Simulation summary

| Formula | Case | Functional | Remark | Result |
|---|---|---|---|---|
| In-Ga-Zn oxide (amorphous, 1:3:2 metal atomic ratio) | Zn atom (bonded to 5 O; to 4 O without the defect; 2.61 Å from the defect) at interstitial H (charge -1; as a hydroxyl; nearest metals Ga at 2.4 Å, Zn at 2.6 Å, In at 2.9 Å, Zn at 3.0 Å and Zn at 3.0 Å) | LAK on r2SCAN geometries | such values missed their lab check; a learned potential made the glass; metals trap two of the electrons, and in HSE06 such forms are almost never as stable as charge +1; includes a lasting rearrangement of the glass; the sign means little, as η is near 1 | ⁶⁷Zn C_Q 12.3 MHz |
| gaseous Zn2(C6H10NS2)4 (C6H10NS2 has SMILES S=C([S-])N1CCCCC1) | from the crystal with space group P-1, 1 formula unit per primitive cell | rev-vdW-DF2 | - | permanent dipole moment 0.00 D; average Zn–S bond length 2.374 Å |